DFT results

Compound & Symmetry & System & Method & Result \\
\hline
Fe$_2$CoPd$_3$ & #123 & - & EAM (force field) & C44 89.12 GPa; ν$_{VRH}$ 0.355; longitudinal sound velocity v$_l$ (polycrystalline) 5.024 km s⁻¹; polycrystalline shear wave velocity 2.379 km s⁻¹; Θ$_D$ (elastic) 336.4 K \\
Zr$_4$CoPd (101) & #124 & 4.1 Å thick & SG4 & density of states within about 0.2 eV of the Fermi energy 1.266 states/eV per atom \\
AgAlS$_2$ & #156 & Co substitutional on Ag (Co$_{Ag}$), Co doping level: 11.1% & PBEsol+DMFT & largest screened d-shell local moment in the paramagnetic phase 1.932 μB; largest unscreened (instantaneous) d-shell local moment 1.978 μB \\
TaTi$_2$NbAl$_4$ & #139 & - & r2SCAN & atomic volume 16.4 A^3/atom \\
LaHfAs$_2$ (11-20) & #166 & 10.0 Å thick & PBEsol & calculated VBM–CBM gap 0.00 eV \\
Ti3Ru & Cmcm & (010) surface, 8.8 Å film & HSE12s & density of states within about 0.2 eV of the Fermi energy 0.651 states/eV per atom \\
CsInBr$_3$ & #225 & - & HSE06 & formation enthalpy -1.39 eV per atom \\
Fe$_2$Co$_5$Si (100) & #55 & 12.0 Å thick & PBEsol & work function 4.32 eV \\